Simulation summary

Calculations on MnSi2VY (I-4m2) with PET-OMat-S (machine-learned potential) yield a volume of 15.8 Å³ per atom.

With DFT-HSE06, we obtain for a (10-10) slab of Cd3SSeTe (P63mc) (slab thickness = 11.3 Å) a mean distance to the nearest neighbour of 2.603 Å, a distance between the film's outermost nuclei of 9.825 Å and a shortest distance between two atoms of 2.419 Å.

With DFT-r2SCAN, we obtain for a (110) slab of RhSbZn (F-43m) (slab thickness = 8.6 Å) a mean distance to the nearest neighbour of 2.538 Å, a distance between the film's outermost nuclei of 6.704 Å and a shortest distance between two atoms of 2.486 Å.

Calculations on a (100) slab of GaPd2Y (Pnma) (slab thickness = 10.9 Å) with DFT-r2SCAN yield a calculated band gap of 0.00 eV.

With DFT-HSE06, we obtain for Cd-site Ag (site 3 of 3) in Cd3Hg4S8Zn (Pm) (sublattice concentration 1/6) (remark: doubtful) a net spin moment of the cell of 0.000 μB and a largest spin moment on one atom of 0.000 μB.

Calculations on a (100) film of TiVAl2 (about 8 Å thick ({110} on the underlying tetragonal axes)) with DFT-HSE06 yield a density of states within about 0.2 eV of the Fermi level of 0.522 states/eV per atom.

With DFT-PBEsol, we obtain for CaFH (F-43m) a volume of 13.1 Å³ per atom.

With DFT-PBEsol, we obtain for CoNb2Si2 (C2/m) a formation energy of -0.75 eV per atom.

With rev-vdW-DF2, we obtain for Cd2HgSeTe2 (Cmc21) a calculated gap between filled and empty levels of 0.032 eV.

With DFT-HSE06, we obtain for Zr-site Nb in MnV3Zr2 (R-3m) (sublattice concentration 1/8) a density of states within about 0.4 eV of the Fermi level of 0.777 states/eV per atom.

With HSE06+D3(BJ), we obtain for a 2D sheet of Se2Ta (R-3m) (1L) a density of states within about 0.2 eV of the Fermi level of 0.489 states/eV per atom.

With DFT-r2SCAN, we obtain for AlCu6 (R-3m) a density of states within about 0.2 eV of the Fermi level of 0.296 states/eV per atom.

With BLYP, we obtain for Br2Cl4Cs2Te (I4/mmm) a calculated smallest direct gap of 2.696 eV.

Calculations on K2Li2S4Ti (P1) with DFT-r2SCAN (remark: doubtful) yield a hole mass (harmonic mean over directions) of 5.236 m_e.

With MACE-MPA-0+D3(BJ) (machine-learned potential), we obtain for Cu3S3SeV (R3m) a formation energy of -0.55 eV per atom.

Calculations on a (100) slab of Ag2InMg2 (P4/mbm) (slab thickness = 7.5 Å) with HISS yield a calculated band gap of 0.00 eV.

With PET-OMat-S (machine-learned potential), we obtain for Co3Ru5 (P3m1) a volume of 12.8 Å³ per atom.

With DFT-HSE06, we obtain for a (10-10) slab of AlTaTi (P63/mmc) (slab thickness = 11.8 Å) a density of states within about 0.2 eV of the Fermi level of 0.496 states/eV per atom.

With rev-vdW-DF2, we obtain for a (100) slab of Al4GaN5 (I-4) (slab thickness = 10.4 Å) (remark: doubtful: it includes the strain energy of another functional's geometry) a surface energy of 4.22 J/m².

With DFT-r2SCAN, we obtain for a neutral Mo interstitial in K2Mo3As3 (P-6m2) (32-atom cell) a density of states within about 0.4 eV of the Fermi level of 0.428 states/eV per atom.

Calculations on TiCu2Al (Fm-3m) with DFT (LDA) yield a density of states within about 0.4 eV of the Fermi level of 0.481 states/eV per atom.

Calculations on a (11-20) slab of S3Sc2Y (P-3m1) (slab thickness = 7.4 Å) with DFT-HSE06 yield a work function of 2.84 eV.

Calculations on a neutral N vacancy (site 1 of 3) in BaFeN3 (P-1) (30-atom cell, from the pure elements) with DFT-r2SCAN (remark: doubtful: it includes the strain energy of another functional's geometry) yield a formation energy of 0.10 eV.

With mBEEF, we obtain for a neutral Al-site vacancy (site 3 of 3) in Al9Mg5 (R-3m) (supercell size: 56 atoms) a density of states within about 0.4 eV of the Fermi level of 0.396 states/eV per atom.

Calculations on AgAl2CuSTe3 (P1) with DFT-PBEsol yield a volume of 25.8 Å³ per atom.

With N12, we obtain for Mg5Rh6Bi (Cmmm) (remark: doubtful: it includes the strain energy of another functional's geometry) a formation energy of -0.45 eV per atom.

Calculations on a neutral Mg-site vacancy (site 3 of 3) in In6Mg6Sr (C2/m) (26 atoms per supercell, pure elements as reference) with DFT-r2SCAN (remark: doubtful) yield a formation energy of 0.68 eV.

Calculations on Sc-site Lu in Ge3La3Sc2 (P63/mcm) (sublattice concentration 1/8) with DFT-HSE06 (remark: doubtful: it includes the strain energy of another functional's geometry) yield a substitution energy of -0.10 eV.

With DFT-PBEsol, we obtain for the (101) surface of V2MoAu (P4/nmm) (9.0 Å film) a work function of 4.35 eV.

With DFT-r2SCAN, we obtain for ScZrAl (I4mm) a density of states within about 0.2 eV of the Fermi level of 0.705 states/eV per atom and a mean Fermi velocity of 3.619 10⁵ m/s.

Calculations on AsMn2 (F-43m) with SevenNet-l3i5 (machine-learned potential) yield a formation energy of -0.22 eV per atom.

With DFT-PBEsol, we obtain for the (100) surface of AgCuHgSiS4 (I-4) (5.5 Å film) an ionization potential of 5.84 eV.